Calculated properties

Q: What does r2SCAN+rVV10 shifted to the HSE06 gap give for C₈H₂₄Br₂N₄ in P2₁/c, #14?
A: The index of refraction at 589 nm along a principal axis tilted 10° from a is 1.65, the refractive index at 589 nm nearly normal to the ab plane is 1.66 and the refractive index at 589 nm for light polarized along b is 1.66.